Ba2SrCaTi4O12 (I4/mmm), -1% biaxial strain in the (110) plane | PBE0 | calculated direct gap Eg,dir 4.200 eV
CdTe | HSE | calculated direct gap Eg,dir 1.176 eV [measured: band gap = 1.56 eV (zincblende, 300 K)]
KZnCO3F (P-6m2), on the lattice of KCdCO3F | LDA | calculated direct gap Eg,dir 0.898 eV
In₃Ga₂P₂As₃ (R3m) | PBE0 | calculated direct gap Eg,dir 1.438 eV